Calculated properties

When polar orthorhombic (Pca21) HfO2 with Sc on 6.25% of the cation sites and F on 3.12% of the anion sites (mechanically free, single Hf30Sc2O62F2 SQS, monodomain, long axis as 1, polarization as 3, sign of P taken from the fluorite reference) is calculated with r2SCAN+rVV10 (remark: not checked against measurements), the piezoelectric constant d33 is -1.9 pm/V, the piezoelectric constant d31 is -2.6 pm/V, the piezoelectric constant d32 is -1.9 pm/V, the piezoelectric constant d15 is -2.6 pm/V, the piezoelectric constant d24 is 6.0 pm/V and the piezoelectric constant d33,f of a clamped film (along c) is -3.23 pm/V.
When the neutral complex [Ru(C2O4)(H2O)4] in water (octahedral, singlet, ligand bound by 2 carboxyl O; ligand, in any protonation state: oxalate) is calculated with B3LYP-D4/C-PCM with no outer waters, the O-H bond length of the most positive H is 0.971 Å, the zero-point energy is 333.9 kJ/mol and the coordination number of Ru is 6.